First-principles data

With r2SCAN+rVV10//rev-vdW-DF2, we obtain for the reaction 1/2 [RhCl(CO)2]2(g) + 1/3 H2(g) → Rh(s) + 2 CO(g) + 2/3 HCl(g) + 1/3 Cl(g) (remark: this method missed its lab check, putting depositions too far uphill) a reaction free energy with each gas at 1 bar (300 °C) of 0.74 eV and a reaction free energy with each gas at 1 bar (400 °C) of 0.45 eV.

Calculations on RuH2(PF3)4(g) + 4 O3(g) = Ru(s) + 4 POF3(g) + H2(g) + 4 O2(g) with optB88-vdW//rev-vdW-DF2 (remark: this method missed its lab check, putting depositions too far uphill) yield a reaction free energy with each gas at 1 bar (200 °C) of -16.95 eV, a reaction free energy with each gas at 1 bar (300 °C) of -17.47 eV and a reaction free energy with each gas at 1 bar (400 °C) of -17.98 eV.

Calculations on the reaction Sc(Me-amd)3(g) + 3/2 [AlH(CH3)2]2(g) → Al3Sc(s) + 3 CH3CHNCH3(g) + 3/2 C2H4(g) + 3 HCN(g) + 3 H2(g) + 3 CH4(g) (Me-amd: N,N'-dimethylacetamidinate) with RPBE//rev-vdW-DF2 (remark: this method missed its lab check, putting depositions too far uphill) yield a reaction free energy with each gas at 1 bar (200 °C) of -1.15 eV.